Calculated properties

We ran SevenNet-0 (machine-learned potential) on the In₂Al₂S₅O (100) surface (C2) (18.1 Å film) and found that its surface formation energy is 0.37 J/m².
We ran PET-MAD-S 1.6 (machine-learned potential) on the (101) surface of CuAl2-type Ta2Ni (I4/mcm) (3.8 Å film) and found that its surface formation energy is 2.86 J/m².
We ran revPBE+D3(BJ) on the (100) surface of SrAu2As2 (P4/nmm) (6.8 Å film) (remark: doubtful: it includes the strain energy of another functional's geometry) and found that its surface formation energy is 1.01 J/m².
We ran DFT (PBE) on the hexagonal cadmium telluride (101̄0) surface (4.0 Å film) and found that its surface formation energy is 0.16 J/m².
We ran DFT (r2SCAN) on the W₂MoSi₆ (110) surface (I4/mmm) (6.8 Å film) (remark: doubtful: it includes the strain energy of another functional's geometry) and found that its surface formation energy is 2.37 J/m².
We ran DFT (PBEsol) on the HfZrNbN₃ (110) surface (I4mm) (6.7 Å film) and found that its surface formation energy is 1.65 J/m².
When the Cd₂P₃I (001) surface (C2/c) (14.7 Å film) is calculated with SCAN (remark: doubtful: it includes the strain energy of another functional's geometry), the surface formation energy is 0.77 J/m².
We ran r²SCAN+SOC on the SnPb₂CGe₂ (100) surface (I4̄m2) (8.3 Å film) (remark: doubtful: it includes the strain energy of another functional's geometry) and found that its surface formation energy is 0.66 J/m².